First-principles data

crystal	space group	case	functional	result
NbSnS2Se2	-	2D form	DFT-PBE	electronic density of states near the Fermi level (within about 0.2 eV) 0.414 states/eV per atom
tetragonal Hf2AgIn	P4mm, No. 99	-	PET-OMat-S (machine-learned potential)	compression modulus 86 GPa